DFT results

| Crystal | Symmetry | Theory | Remark | Formation enthalpy [eV atom⁻¹] | expt. |
|---|---|---|---|---|---|
| CdSnO3 | C2/m | DFT (LDA) | doubtful: it relaxed to a cell whose proportions differ from the given one's by over 8% | -1.61 | - |
| TiMoN2 (titanium molybdenum nitride) | P-3m1 | DFT-r2SCAN | doubtful: it includes the strain energy of another functional's geometry | -1.11 | - |
| alpha-SiZr | Pnma | PET-OMAD-S (machine-learned potential) | - | -1.03 | formation enthalpy -37 kcal/mol (FeB type, 298 K) |
| Y2ZrO5 (yttrium zirconium oxide) | Cmcm | DFT-PBEsol | doubtful: it includes the strain energy of another functional's geometry | -3.61 | - |
| Sr2CaTi2O7 (strontium calcium titanium oxide) | I4mm | MACE-MPA-0 (machine-learned potential) | - | -3.24 | - |
| Hf-V-Re compound HfVRe | Imma | PET-MAD-S 1.6 (machine-learned potential) | - | -0.41 | - |
| MgHfTa2O8 | P2 | TPSS | doubtful: it includes the strain energy of another functional's geometry | -3.06 | - |
| rock-salt NV | - | DFT-PBE | - | -0.93 | formation enthalpy -1.12 eV/atom (298 K) |
| 3R-MoSSe | R3m | r²SCAN+rVV10 | doubtful: it includes the strain energy of another functional's geometry | -0.89 | - |
| HfS4Se4Sn2Zr | P3m1 | LAK | doubtful: it includes the strain energy of another functional's geometry | -1.06 | - |
| AgGeO5V | C2/c | PBE+U | - | -1.78 | - |
| BP | Fm-3m | PET-OMat-S (machine-learned potential) | - | 0.61 | BP (cubic, F-43m): formation enthalpy -27.6 kcal/mol (298 K) |